Computed values

Q: What does RPBE//rev-vdW-DF2 give for the reaction Ir(EtCp)(cod)* → Ir(EtCp)* + cod* on Ir(111) precovered with 1.2 (EtCp) per nm² (1.61 nm² cell, cod: 1,5-cyclooctadiene) (remark: a lower path, on which other bonds change too, may exist; DFT didn't follow the whole path; the reactant is unbound in this method, so this means little)?
A: The activation energy from the adsorbed reactant is 2.45 eV.

Q: What does RPBE//rev-vdW-DF2 give for the reaction N2H4* → NH2NH* + H* on Ru(0001) precovered with 2.9 PF3 per nm² (1.02 nm² cell)?
A: The activation energy from the adsorbed reactant is 1.08 eV, the E_a,rev (from separately adsorbed products) is 1.54 eV and the E_TS(covered) − E_TS(clean), both relative to the gas phase is -0.05 eV.

Q: What does r²SCAN+rVV10//rev-vdW-DF2 give for the reaction SiH2OC(CF3)(CHC(CF3)(O))* → hfac* + SiH2* on Rh(100) (hfac: hexafluoroacetylacetonate) (remark: the same calculation in rev-vdW-DF2 missed its lab check; the saddle is mainly another motion than the bond's breaking; a reactant or product has no intact minimum; further bonds break past the saddle)?
A: The activation energy from the adsorbed reactant is 0.02 eV.

Q: What does rev-vdW-DF2 give for the CHNH₂* → CHNH* + H* step on the (001) face of Al/Cu-terminated η2-CuAl, indexed with b < c < a (remark: this method missed its lab check)?
A: The activation energy from the adsorbed reactant is 0.98 eV.

Q: What does RPBE//rev-vdW-DF2 give for the SiHCl₃* → SiCl₃* + H* step on Si-terminated TaSi₂(101̄2) at a N(CH₃)₂ precoverage of 3.9 nm⁻² (slab area 1.53 × 10⁻¹⁴ cm² per cell) (remark: the barrier may be too low, as DFT didn't follow the whole path; the reactant is unbound in this method, so this means little)?
A: The activation energy from the adsorbed reactant is 1.91 eV.

Q: What does RPBE//rev-vdW-DF2 give for SiHCl₃* dissociation to SiCl₃* + H* on the Ni/Si termination of NiSi(111), EtCp-precovered at 1.9 nm⁻² (slab area 1.54 × 10⁻¹⁴ cm² per cell) (remark: the saddle is mainly another motion than the bond's breaking; the reactant is unbound in this method, so this means little)?
A: The activation energy from the adsorbed reactant is 0.36 eV.

Task: estimate the optB88-vdW//rev-vdW-DF2 result for the reaction Ni(acac)2* → Ni(acac)* + acac* on Al/Ni-terminated NiAl(110) precovered with 3.0 C2H5 per nm² (1.64 nm² cell, acac: acetylacetonate) (remark: the same calculation in rev-vdW-DF2 missed its lab check on clean surfaces' barriers; the path may rise further; only an estimate, as no saddle converged).
Answer: activation energy from the adsorbed reactant 0.37 eV and saddle-point energy with respect to the gaseous reactant -1.97 eV

Q: What does RPBE//rev-vdW-DF2 give for the reaction Si3H8* → SiH3SiH2SiH2* + H* on Si-terminated PtSi(011) (axes b < a < c) precovered with 3.8 CH3 per nm² (slab area 1.58 × 10⁻¹⁴ cm² per cell) (remark: the reactant is unbound in this method, so this means little)?
A: The activation energy from the adsorbed reactant is 0.72 eV.

Task: estimate the rev-vdW-DF2 result for the elementary step CHCHC* → CHC* + CH* over Al/Cu-terminated CuAl₂(101) (θ phase) (remark: this method missed its lab check).
Answer: activation energy from the adsorbed reactant 1.50 eV

Q: What does RPBE//rev-vdW-DF2 give for Cl loss from Al(CH₃)₂Cl* to give Al(CH₃)₂* and Cl* on the Al-terminated (110) facet of Al₃Ti already carrying 8.6 Br adatoms per nm² (slab area 1.4 × 10⁻¹⁴ cm² per cell) (remark: the surface itself rearranges; the layer rearranges into a lower form than its reference; the layer has a lower arrangement that the search missed; counts from the reactant's rearranged layer; the top may be too high, as its layer is in a higher form than the reactant's; may include a further rebuilding of the surface; the reactant is unbound in this method, so this means little)?
A: The activation energy from the adsorbed reactant is 1.80 eV.

Task: estimate the rev-vdW-DF2 result for WOF₄* dissociation into WOF₃* and F* on the Si-terminated (112) surface of tetragonal WSi₂ with 6.4 preadsorbed Cl atoms per nm² (slab area 1.24 × 10⁻¹⁴ cm² per cell) (remark: this method missed its lab check on clean surfaces' barriers; the surface itself rearranges; the layer has a lower arrangement that the search missed; may include a further rebuilding of the surface).
Answer: activation energy from the adsorbed reactant 0.73 eV

Task: estimate the optB88-vdW//rev-vdW-DF2 result for the reaction NO* → N* + O* on Hf/N-terminated HfN(100) (remark: the same calculation in rev-vdW-DF2 missed its lab check; the path may rise further; only an estimate, as no saddle converged).
Answer: activation energy from the adsorbed reactant 0.25 eV

Q: What does r²SCAN+rVV10//rev-vdW-DF2 give for SiIOCH(CH₃)₂* → CH₃CH(CH₃)O* + SiI* on TiSi₂(021) (C49, Si-term., a < c < b) (remark: the same calculation in rev-vdW-DF2 missed its lab check)?
A: The activation energy from the adsorbed reactant is 0.45 eV.

Q: What does RPBE//rev-vdW-DF2 give for the reaction Si3H8* → SiH3SiHSiH3* + H* on Si-terminated IrSi(011) (axes b < a < c) precovered with 4.4 PF3 per nm² (1.57 nm² cell) (remark: the reactant is unbound in this method, so this means little)?
A: The activation energy from the adsorbed reactant is 2.43 eV.

Q: What does r²SCAN+rVV10//rev-vdW-DF2 give for the reaction Pt(CH3)(Cp)* → Pt(Cp)* + CH3* on Pt(111) (remark: the same calculation in rev-vdW-DF2 missed its lab check; an adsorbate's ring lies on the surface, and has nearly left its metal)?
A: The activation energy from the adsorbed reactant is 0.59 eV.

Task: estimate the optB88-vdW//rev-vdW-DF2 result for the SiCl₄* → SiCl₃* + Cl* step on Si-terminated Mo₃Si(110) at a N(CH₃)₂ precoverage of 3.7 nm⁻² (slab area 1.35 × 10⁻¹⁴ cm² per cell) (remark: the same calculation in rev-vdW-DF2 missed its lab check on clean surfaces' barriers; the search may have missed a lower arrangement of the layer; DFT didn't follow the whole path).
Answer: activation energy from the adsorbed reactant 1.12 eV and saddle-point energy with respect to the gaseous reactant 0.68 eV